Simulation summary

r2SCAN+rVV10 run on rock-salt CaO with 2 Zn for Ca in 16 formula units, one quasi-random cell, stress-free, space group Fmm2 (remark: not checked against measurements) finished: mean bond length of Zn = 2.281 Å, shortest bond of Zn = 2.216 Å, effective coordination number of Zn = 5.9, largest displacement of Zn from its ideal site = 0.07 Å, mean bond length of Ca = 2.366 Å, shortest bond of Ca = 2.325 Å